Computed values

[r²SCAN] (100)-oriented Cu₇Ag surface [Fm3̄m, No. 225]: surface energy = 1.5 J/m²
[r²SCAN] (100)-oriented Sc₂Hf₃Ge₄ surface [Pnma, No. 62]: surface energy = 1.6 J/m²
[r2SCAN+rVV10] Ba2TeO5 [C2/c], (10-1) surface, another cut (remark: may be polar): surface energy = 1.3 J/m²
[r²SCAN] (211)-oriented V₆CoNi surface [Pm3̄, No. 200], spin-restricted: surface energy = 3.1 J/m²
[r2SCAN+U] potassium hexafluoromolybdate(III) (K₃MoF₆) [Fm3̄m, No. 225], (100) slab: surface energy = 0.2 J/m²
[r²SCAN] (110)-oriented Rb₂HgSnSe₄ surface [I4̄2m, No. 121]: surface energy = 0.2 J/m²
[r2SCAN+rVV10] AgCu2SbS4 [I-4], (110) surface: surface energy = 0.5 J/m²
[r²SCAN] (101̄1)-oriented Ta₂Nb₃Mo₂ surface [R3̄m, No. 166]: surface energy = 2.8 J/m²
[r²SCAN] (211)-oriented Ta₅Ga₃ surface [I4/mcm, No. 140]: surface energy = 2.5 J/m²
[r²SCAN] (101̄0)-oriented SrBe₃O₄ surface [P6̄2c, No. 190]: surface energy = 1.3 J/m²
[r²SCAN] ScPd [Pm-3m], (211) surface: surface energy = 1.4 J/m²
[r²SCAN] (100)-oriented BeAl₂Te₄ surface [I4̄, No. 82]: surface energy = 0.4 J/m²